Within r2SCAN+rVV10, PtPdSi (F4̄3m) (biaxial ε_∥ = +1.5%, (001) plane) is found to have a D(E) averaged from about 0.2 eV below to about 0.2 eV above E_F of 0.389 states/eV per atom and an average Fermi velocity of 7.593 10⁵ m/s.
CrTi₆C₄Ge (P6̄m2) was studied in PET-OMat-S (machine-learned potential) (remark: without LO-TO splitting), where its highest phonon wavenumber at q = 0 (without LO–TO splitting) equals 666 1/cm.